DFT results

G0W0@r2SCAN (with r2SCAN's spin-orbit coupling added) run on Zn2PN3 [Cmc21] finished: theoretical direct bandgap Eg,dir (G0W0 with SOC) = 5.23 eV, theoretical minimum direct gap minus fundamental gap from G0W0 with spin-orbit coupling = 0.82 eV
r²SCAN run on Sc3SiSe2 [Immm] finished: heat of formation = -1.54 eV/atom
r²SCAN run on Tb₆Ni₂Hg [#71], (110)-oriented surface, non-spin-polarized finished: surface formation energy = 1.03 J m⁻²
r2SCAN, with independent particles run on La₄Sn₂Sb [#122] finished: film k at 193 nm = 2.24, film refractive index at 193 nm = 1.14